Computed values

| Formula | Space group | System | Method | Remark | Surface energy [J/m²] | measured |
|---|---|---|---|---|---|---|
| BiAlO3 | Pmc21 | (011) surface | r2SCAN meta-GGA | - | 1.08 | - |
| orthorhombic perovskite calcium manganite(012) surface | - | - | r2SCAN meta-GGA | - | 1.58 | - |
| Ca7GeTe8F48 | R3m | (10-14) surface | r2SCAN meta-GGA | - | 0.34 | - |
| Sr₃Pt₂Cu(201) surface | Pnma, No. 62 | - | r2SCAN meta-GGA | - | 0.70 | - |
| Mg₉Zn₂As₄Te₅(103) surface | I-4m2, No. 119 | - | r2SCAN+rVV10 | - | 0.57 | - |
| CaNd₂Os₃Si₉(111) surface | Fmm2, No. 42 | - | r2SCAN meta-GGA | - | 1.50 | - |
| CaSnSe₂(111) surface | P4/mmm, No. 123 | - | r2SCAN+rVV10 | - | 0.56 | - |
| Y₂PtSi₆(110) surface | Cmce, No. 64 | - | r2SCAN meta-GGA | - | 1.47 | - |
| Y2ThO4ClF | P-3m1 | (01-13) surface | r2SCAN+rVV10 | - | 0.84 | - |
| Ba₆ScAl₄IrO₁₅(010) surface | Pc, No. 7 | - | r2SCAN meta-GGA | - | 1.64 | - |
| Ti₂Co₃Si(11-23) surface | P6₃/mmc, No. 194 | - | r2SCAN meta-GGA | - | 2.59 | - |
| Ba₂RuGe₃(21-30) surface | P-62m, No. 189 | - | r2SCAN+rVV10 | - | 0.81 | - |
| copper gallium telluride(010) surface | Pna2₁, No. 33 | - | r2SCAN+rVV10 | - | 0.46 | - |
| RhAs₁₁S₁₂Br₁₂(001) surface | P1, No. 1 | - | r2SCAN+rVV10 | - | 0.25 | - |
| Al₃TaW₃N₈(10-12) surface | P6₃/mmc, No. 194 | - | r2SCAN meta-GGA | - | 2.55 | - |
| MgTe₂O₅(001) surface | Pbcn, No. 60 | - | r2SCAN meta-GGA | - | 0.38 | - |
| ReIrGa₅Si(201) surface | C2/m, No. 12 | - | r2SCAN meta-GGA | - | 0.99 | - |
| Zr3Ag2Al | P4/mmm | (001) surface | r2SCAN meta-GGA | - | 1.50 | - |
| Lu₂Zn₄HfO₄S₅(701) surface | C222, No. 21 | - | r2SCAN meta-GGA | - | 0.86 | - |
| Ba₅Sn₃O(100) surface | I4/mcm, No. 140 | - | r2SCAN+rVV10 | - | 0.52 | - |
| wurtzite InAs | P63mc | (21-30) surface | r2SCAN+rVV10 | - | 0.63 | InAs (F-43m): surface energy = 0.43 J/m² (single crystal, (110) face, indentation) |
| KLa₃Te₄(01-15) surface | R-3m, No. 166 | - | r2SCAN+rVV10 | - | 0.59 | - |
| MnNi₅Ge₃(10-10) surface | P6₃/mcm, No. 193 | - | r2SCAN meta-GGA | - | 1.33 | - |
| C11b NbSi2 | I4/mmm | (103) surface | r2SCAN meta-GGA | - | 1.82 | - |
| PbMg₂O₄(310) surface | Fd-3m, No. 227 | - | r2SCAN meta-GGA | - | 1.60 | - |
| Sr₄AcAsSe₄(110) surface | I4/m, No. 87 | - | r2SCAN+rVV10 | - | 0.68 | - |
| VGaAl₂(110) surface | I4/mmm, No. 139 | - | r2SCAN+rVV10 | - | 2.01 | - |
| Ba₅Pt₂Ga₂O₅(112) surface | I4/mmm, No. 139 | - | DFT (PBEsol) | - | 0.65 | - |
| ZrIrSi(112) surface | Pnma, No. 62 | - | r2SCAN meta-GGA | - | 2.15 | - |
| CaCuBi(11-24) surface | P6₃/mmc, No. 194 | - | r2SCAN+rVV10 | - | 0.81 | - |
| Li2Ni2Ga3 | R3m | (0001) surface, no spin | r2SCAN meta-GGA | perhaps lowered by a distortion | 0.70 | - |
| Ta₂CrFeC₃(001) surface | Cm, No. 8 | - | r2SCAN meta-GGA | - | 1.98 | - |